Within rev-vdW-DF2, diffusion of subsurface S toward the Cu(100) surface (S coverage 1.7 nm⁻², outward, lowest-energy site at 2.15–4.3 Å depth → lowest-energy surface site) (remark: not checked against measurements; the saddle leads to a state with a displaced host atom) is found to have an overall energy barrier without zero-point correction of 0.10 eV, a zero-point energy correction to the barrier of -0.02 eV and a rate prefactor ν at 300 °C of 5.9e+12 s⁻¹. Within hybrid DFT (HSE06), Ga on Si's site next to Sn on Si's site in diamond cubic Si [Fd-3m] (net spin 1 μB at charge 0 and 0 μB at charge -1) (remark: the pair isn't bound at some charges; such values missed their lab check) is found to have an effective harmonic phonon energy of the q = 0 potential energy curve in the 0/-1 configuration coordinate diagram of 22 meV, a lattice relaxation energy in charge state -1, starting from the relaxed structure of charge state 0 of 0.15 eV, a Huang–Rhys factor for lattice relaxation after the charge-state change 0 → -1, evaluated in charge state -1 of 5.5, an effective harmonic phonon energy of the q = -1 potential energy curve in the 0/-1 configuration coordinate diagram of 27 meV and a spectral width of the emission at T = 0 K (e⁻ capture, initial q = 0) of 0.15 eV. Within harmonic transition-state theory on optB88-vdW//rev-vdW-DF2, the reaction HfCp2Cl* → HfCpCl* + (Cp)* on Hf/N-terminated HfN(100) (remark: the same calculation in rev-vdW-DF2 missed its lab check on barriers) is found to have a log10 of the forward rate constant in s⁻¹ at 200 °C of 11.8, a log10 of the forward rate constant in s⁻¹ at 300 °C of 12.0, a log10 of the forward rate constant in s⁻¹ at 400 °C of 12.1 and a common logarithm of the rate constant of the back reaction in s⁻¹ per site, at 300 °C and unit coverages of 7.6. The Co_Hf defect in baddeleyite-type hafnium oxide (charge state -2, 3 unpaired electrons, free-carrier scattering neglected, defect concentration 1 × 10²⁰ cm⁻³, directionally averaged) was studied in r2SCAN + T-matrix and Boltzmann transport (remark: this method missed its lab check on dopants that give free carriers; the defect's scattering is probably a little low; leaves out scattering by the defect's spin or reorientation; the host's anharmonic force constants fit less well than usual), where its lattice thermal conductivity at room temperature with defect scattering from force-constant changes only equals 10.3 W/m-K. The recoil ejection of ZnF from the surface of rearranged form of fluorinated wurtzite ZnO(10-10), with F (kick along the outward normal to the group ZnF as a whole with ligands that it shared with its neighbours, which has 3 Zn-F, 1 Zn-O and 1 F-Zn bonds to the surface and whose Zn lies 1.34 Å below the highest atom, 1.34 nm² cell at 0 K) was studied in r2SCAN+rVV10 on r2SCAN geometries (remark: not checked against measurements), where its unrelaxed removal energy of neutral ZnF (all atoms fixed) equals 8.17 eV. N adatom on Mo(110) precovered with 1.7 C₆H₆ per nm² (slab area 1.75 × 10⁻¹⁴ cm² per cell) was studied in r2SCAN+rVV10//rev-vdW-DF2 (remark: the same calculation in rev-vdW-DF2 missed its lab check on clean surfaces; the clean surface's cell may differ in width), where its change in adsorption energy relative to the clean surface (positive = weaker binding) equals -0.10 eV. Within DFT (PBEsol), the band of the umbrella of CH3 bonded to In (2 modes per cell) at the reacting site after the step O-SiMe3* + InMe3 → O-InMe2* + SiMe4 (earlier: SiMe3(NMe2) binds at O-H and loses NMe2 as HNMe2) on α-cristobalite SiO₂(101) with a single-silanol density of 4.9 nm⁻² (computational cell 1.6 nm² in area) (remark: not checked against measurements; another conformer than in r2SCAN+rVV10; the product may have lower forms) is found to have an IR intensity per cell with the field normal to the surface of 0.5 km/mol. Within LC-ωPBE-D3(BJ)/SMD//B3LYP-D4, the aqueous oxidation of the Si-H bond of SiH2(NH2)-H (a cluster model of hydrogen-rich nitride or polysilazane) by H2O2 (3 further explicit waters, etchant at 1 mol/L, multistep oxidation) (remark: this method missed its lab check; probably overstates the barrier, as another protonated group would leave first) is found to have an activation free energy at 25 °C (largest rise from the reactants or any earlier minimum) of 115.8 kJ mol⁻¹ and a log10 k (Eyring, per bond, k in s⁻¹, 25 °C, 1 M etchant) of -7.5. The band of the symmetric Al-O stretch of OH bonded to two Al (one mode per cell) at the reacting site after the step O-H* + (O)2HfCl2* → (O)3HfCl* + HCl (earlier: HfCl4 binds at O-H and loses Cl as HCl, then the grafted group loses Cl as HCl to another O-H) on (0001)-oriented α-Al₂O₃ with a hydroxylated surface (15.3 bridging OH sites/nm²) (computational cell 1.4 nm² in area) was studied in r2SCAN+rVV10 (remark: not checked against measurements; the product may have lower forms; less sure, as it couples to atoms that were held), where its IR intensity per cell with the field normal to the surface equals 13 km/mol. the surface reaction CH₃NC(CH₃)NC* + O* ⟶ CH₂NC(CH₃)NC* + OH* on the Co(0001) slab was studied in optB88-vdW//rev-vdW-DF2 (remark: the same calculation in rev-vdW-DF2 missed its lab check), where its activation energy E_a (reference: reactants adsorbed separately) equals 1.43 eV. Within r2SCAN on HSE06 geometries, N on O's site next to Zn on In's site in bixbyite In2O3 [Ia-3] (charge +2, spin 1, on the In site with 6 O at a mean 2.19 Å, about C1 symmetry) (remark: such values missed their lab check; not corrected for spin contamination) is found to have a spin-spin dipolar zero-field splitting parameter D of 34533 MHz and a magnitude of the zero-field splitting parameter E (spin-spin contribution only) of 374 MHz. Sc substituting for Nb at the unstable stacking fault for 1/2[11̄1] slip on (110) in Nb (niobium) [Im3̄m, no. 229] was studied in DFT (r2SCAN) (remark: not checked against measurements), where its segregation energy at the site closest to the fault plane (negative = bound) equals -0.287 eV and its Δγ per 1% of sites (dilute random solution estimate) equals -9.9 mJ/m². Fe on In's site at the P core of the 90° Shockley partial in InP [F-43m] (Burgers vector 1/6⟨112⟩, line along ⟨110⟩, glide plane (111), core structure: glide set, with the double-period reconstruction, one defect per 16.7 Å of line) was studied in dielectric-dependent r2SCAN hybrid on r2SCAN geometries (remark: the same calculation in r2SCAN missed its lab check in Si; includes the potential of a charged line, which depends on the cell), where its defect–dislocation binding energy for q = -1, positive for attraction equals 0.55 eV. Within PBEsol on HSE06 geometries, the Hf_Zr-C_O associate in monoclinic zirconia [P2₁/c, no. 14] (charge +1, spin 1/2, on the O site with 3 Zr at a mean 2.09 Å, about C1 symmetry, nucleus: O with 3 Zr at 2.05 to 2.15 Å, 2.75 Å from the atom with the most spin) (remark: the sign means little, as η is near 1) is found to have a ¹⁷O nuclear quadrupole coupling e²Qq/h of 0.31 MHz. Within hybrid DFT (HSE06), the Zn_Al-Ti_Al associate in AlN (aluminum nitride) (spin-1/2 center with charge -1, near-Cs symmetry) is found to have a total spin population on the Al atoms of 0.05 electrons, a total spin population on the N atoms of 0.07 electrons, a total spin population on the Ti atoms of 0.88 electrons and a total spin population on the Zn atoms of 0.00 electrons. Within ωB97M-V/SMD//B3LYP-D4 with no outer waters, the aqueous conversion of [Bi(C3H4N2)2(H2O)6]³⁺ (dodecahedral, singlet, ligand bound by 2 ring N, protonated at ring N ×2) to [Bi(C3H4N2)2(H2O)4]³⁺ (pentagonal pyramidal, singlet, ligand bound by 2 ring N, protonated at ring N ×2) (balanced by liquid water; ligand, in any protonation state: imidazole) (remark: not checked against measurements) is found to have a ΔG°(25 °C) of -2.8 kJ mol⁻¹. Within DFT (r2SCAN), Mg substituting for Cu at the (112)[1-10] symmetric tilt grain boundary in θ-CuAl2 (substituting on the most compressed Cu site, one solute atom per 0.83 nm²) (remark: not checked against measurements) is found to have an E_seg relative to a substitutional site in bulk CuAl₂ (negative if bound) of 0.03 eV. Cl substituting for Si at the coincidence interface of B20 CoSi(001) with Ru(0001) (one solute atom per 0.96 nm², matched at 5:15 surface cells, rotated by 11.6°, Ru strained by 2.5% and -1.4%) was studied in DFT (PBEsol) (remark: not checked against measurements; an idealized interface, with no sites tried inside the Ru; the interface was relaxed in a higher electronic state), where its minimum segregation energy over all sites, relative to a substitutional site in bulk CoSi (negative if bound) equals -1.30 eV. Within binary-encounter-Bethe (BEB) theory on G0W0 levels//ωB97X-D3(BJ), gaseous SiF2(OH)2 (name: difluorodihydroxysilane) (remark: this method missed its lab check) is found to have a maximum total electron ionization cross section σ_max of 8.24 Å². Within DFT (r2SCAN), polar orthorhombic (Pca21) Hf₀.₅Zr₀.₅O₂ with Ga on 3.12% of the cation sites and F on 1.56% of the anion sites (fully relaxed, single Zr₁₆Hf₁₅GaO₆₃F SQS) (remark: not checked against measurements) is found to have an average high-frequency dielectric constant ε_∞ of 4.83. an O vacancy decorated with 2 H atoms in the interfacial region of Al₂O₃ on Al₀.₂₅Ga₀.₇₅N(0001) (interface 1, Al₀.₂₅Ga₀.₇₅N (0001) (Ga face)/amorphous Al₂O₃, d = 0.8 Å into the Al₂O₃) was studied in HISS (remark: one site in one model; a nearby site is lower; a lower state of another sort isn't counted; a lower structure may be missing; not checked against measurements), where its reaction energy ΔE of passivation by atom exchange with H₂ molecules, for a Fermi level in the middle of the Al₀.₂₅Ga₀.₇₅N band gap (ΔE < 0 if exothermic) equals -0.31 eV. Within PBEsol on HSE06 geometries, the O_As-Ga_As associate in GaAs (gallium arsenide) (charge 0, spin 1/2, about C1 symmetry, nucleus: Ga with 3 As at 2.44 to 2.49 Å and 1 Ga at 2.50 Å, 2.5 Å from the atom with the most spin) is found to have a spin-up minus spin-down electron count in the atom's Voronoi cell of 0.150 electrons. the P-4m2 phase of InAlP₂ in which germanium substitutes for 12.5% of the aluminum atoms (1.4×10²¹ dopants per cm³) (neutral dopants arranged periodically in an ordered alloy, fixed undoped r2SCAN cell, without spin-orbit interaction) was studied in LAK on r2SCAN geometries (remark: not checked against measurements), where its Ge character of the CBM equals 5.2 % and its conduction band edge spin splitting (minority minus majority) equals 0.028 eV. Within LAK on r2SCAN geometries, an In atom (bonded to 4 O; to 5 O without the defect; 2.37 Å from the defect) at an O vacancy (charge +2; the missing O was bonded to 2 In and 2 Zn; nearest metals Zn at 2.1 Å, In at 2.2 Å, In at 2.4 Å, Zn at 3.1 Å and In at 3.8 Å) in amorphous oxide with a metal composition of In:Ga:Zn = 3:1:1 (remark: such values missed their lab check, which had only other elements; a learned potential made the glass) is found to have a ¹¹⁵In C_Q of -311 MHz.